Calculated properties

CuHgSI (space group Pna21), (010) surface, 4.2 Å film by GAM → electron affinity 3.70 eV